Formula & Symmetry & System & Functional & Remark & Equilibrium activation energy for diffusion by the W vacancy mechanism, relative to its most stable site (W-rich limit) [eV] & Activation energy for W-vacancy-mediated diffusion at equilibrium under C-rich conditions, referenced to the most stable site [eV] \\
\hline
W2C & P-31m & dissolved Sb, rich limits set by the pure elements or spontaneous vacancies, ignoring other compounds & RPBE on r2SCAN geometries & the same calculation in r2SCAN missed its lab check; this route is in doubt & 3.27 & 3.22 \\